First-principles data

crystal, space group, case, theory, remark, isotropic ¹¹⁹Sn hyperfine coupling constant A_iso [MHz], axial component b of the tin-119 hyperfine tensor (A∥ = A_iso + 2b) [MHz]
rutile stannic oxide, No. 136, "In at the Sn position, charge +1, spin 1, about C2v symmetry, nucleus: Sn with 6 O at 2.05 to 2.08 Å, 3.64 Å from the atom with the most spin, mean of 4 alike", r²SCAN on HSE06 geometries, the isotropic part lacks core polarization, 16.2, -0.50